Crystal & Symmetry & System & Method & Remark & Cell spin magnetic moment [Bohr magnetons] & Highest spin moment of any atom [Bohr magnetons] \\
\hline
Mn2PbI6 & C2/m, #12 & neutral missing iodine atom (next to 1 Mn and 2 Pb), 36-atom cell & r²SCAN+rVV10 & - & 41 & 4.648 \\
strontium scandate & Cmcm, #63 & strontium-site potassium, 1 in 6 & DFT-PBEsol & - & 0.994 & 0.114 \\
SnMgGe2O6 & R3, #146 & germanium-site bismuth (site 2 of 2), 1 in 8 & DFT (LDA) & doubtful & 0.003 & 0.000 \\
TaP & I41md & Mn substituting for Ta, 1 in 18 & r²SCAN+rVV10 & doubtful: the moment doesn't fit the electron count, so bands are partly filled on this k-mesh & 2.772 & 3.345 \\
HfPbSc2O6 & R3, #146 & scandium-site magnesium (site 2 of 2), 1 in 8 & DFT-PBEsol & doubtful & 0.468 & 0.045 \\
trilead tetraoxide & P4_2/mbc, #135 & lead-site rhodium (6-fold site), 1 in 12 & TM & - & 0.998 & 0.549 \\
tribarium silicate & P-43m, #215 & silicon-site aluminum, 1 in 4 & OFR2 & - & 1 & 0.180 \\
Ba2SrCl6 & P-62m & S substituting for Cl (12-fold site), 1 in 36 & DFT-r2SCAN & - & 1 & 0.773 \\
ordered Zr0.5Ti0.5PtSi & P-4m2, #115 & silicon-site gallium (site 2 of 2), 1 in 8 & DFT-PBEsol & doubtful: the moment doesn't fit the electron count, so bands are partly filled on this k-mesh & 0.663 & 0.148 \\
scandium sesquiselenide & R-3, #148 & scandium-site tin (site 3 of 3), 1 in 16 & DFT (LDA) & doubtful & 0.001 & 0.000 \\
Al3Sc4N7 & Cm, #8 & neutral missing aluminum atom (site 3 of 3), 42-atom cell & optB88-vdW & doubtful: the moment doesn't fit the electron count, so bands are partly filled on this k-mesh & 1.126 & 0.188 \\
PuO2 & Fm-3m & neutral Li interstitial, 24-atom cell & PBEsol+U & - & 33 & 4.091 \\
Cs4HF3 & Pm-3m, #221 & neutral missing cesium atom (next to 6 F), 32-atom cell & r²SCAN+rVV10 & - & 1 & 0.230 \\
RhLi2K2O4 & C2/m, #12 & lithium-site sodium, 25% Na & DFT-PBEsol & - & 2 & 0.523 \\
CdZn7O8 & Amm2 & Ni substituting for Zn (site 1 of 4), 1 in 14 & optB88-vdW & - & 2.031 & 1.574 \\
Gd3CI3 & P2_1/m, #11 & gadolinium-site yttrium (3-fold site), 1 in 12 & HISS & - & 80.33 & 7.124 \\